Calculated properties

polar orthorhombic HfO2 (space group 29) with cation-site Ba at 3.12% and compensating O vacancies on 1.56% of the O sublattice, (001) film, 0% epitaxial strain, one Hf31BaO63 SQS supercell / r²SCAN+rVV10 (remark: not checked against measurements) / one third of the trace of the static dielectric tensor at fixed strain: 21.2 / low-frequency dielectric constant along the growth direction at constant strain: 22.2 / average high-frequency dielectric constant ε∞: 4.71 / static relative permittivity εr along the long axis a at constant strain: 19.2 / ε22^S (static): 22.3 / clamped static relative permittivity along the polar axis c: 22.2
P21/c Hf0.5Zr0.5O2 co-doped with 6.25% Y on the cation sublattice and 3.12% F on the anion sublattice, zero pressure, one Hf15Zr15Y2O62F2 SQS / r²SCAN+rVV10 / one third of the trace of the static dielectric tensor at fixed strain: 18.1 / minimum principal static dielectric constant (clamped, constant strain): 15.2 / second-largest principal static permittivity at constant strain: 18.8 / ε_max^S (static, largest principal value): 20.3